Calculated properties

| Compound | System | Method | Remark | Incorporation energy of ½N2 into the O vacancy (initial charge 0, final charge -1, Fermi energy at the CBM, negative if exothermic) [eV] | Incorporation energy of ½N2 into the O vacancy (initial charge +2, final charge -1, Fermi energy at the CBM, negative if exothermic) [eV] |
|---|---|---|---|---|---|
| nitrogen substituting for oxygen in amorphous InGaZnO4 | where the host O had bonds of 1.84 Å to Ga, 1.96 Å to Zn and 2.19 Å to In | HISS | a learned potential made the glass; not checked against measurements, and a related check on crystals missed; one site in one model; includes a lasting rearrangement of the glass | -0.51 | -0.29 |